First-principles data

| Crystal | Symmetry | Method | Volume V from ML-potential-only geometry optimization [Å³/atom] | MLIP formation energy of the MLIP-relaxed structure [eV atom⁻¹] | MLIP E_hull (MLIP-relaxed structure) [meV/atom] |
|---|---|---|---|---|---|
| ZrTi4N4 | I4/m | the learned potential PET-MAD, at its own relaxed structure and not DFT's | 11.06 | -1.820 | 40 |
| Co2HfB2 | No. 70 | the learned potential PET-OMATPES, at its own relaxed structure and not DFT's | 10.74 | -0.448 | 203 |
| Cr2S2Cl | No. 62 | a learned potential, which relaxed it where DFT didn't | 18.39 | -0.967 | 60 |
| KScTi2O6 | Pc | a learned potential, which relaxed it where DFT didn't | 11.29 | -3.213 | 92 |
| Mn2Cu2OTe2 | No. 139 | the learned potential PET-OMATPES, at its own relaxed structure and not DFT's | 18.52 | -0.622 | 165 |
| ReCaO3 | No. 62 | a learned potential, which relaxed it where DFT didn't | 11.62 | -2.245 | 47 |
| BeRh5Zr2B2 | No. 127 | a learned potential, which relaxed it where DFT didn't | 12.71 | -0.792 | 62 |
| SnRhLi | No. 129 | the learned potential PET-MAD, at its own relaxed structure and not DFT's | 19.91 | -0.173 | 364 |
| B7Se2 | P-1 | a learned potential, which relaxed it where DFT didn't | 11.17 | -0.122 | 18 |
| sodium tetrachloroberyllate | No. 164 | a learned potential, which relaxed it where DFT didn't | 22.71 | -1.907 | 67 |
| CaAgSb | F-43m | the learned potential PET-MAD, at its own relaxed structure and not DFT's | 26.13 | -0.735 | 74 |
| Hf2Ge2N5 | No. 164 | a learned potential, which relaxed it where DFT didn't | 11.80 | -0.908 | 96 |
| Ni2Ta6C3S6 | P-3m1 | a learned potential, which relaxed it where DFT didn't | 13.83 | -0.844 | 107 |
| BaMn2GaBi | I4mm | a learned potential, which relaxed it where DFT didn't | 25.66 | -0.315 | 188 |
| MnBaO2 | No. 122 | a learned potential, which relaxed it where DFT didn't | 16.53 | -2.399 | 99 |
| Ti2Pt2AlSb | R3m | a learned potential, which relaxed it where DFT didn't | 18.55 | -0.886 | -28 |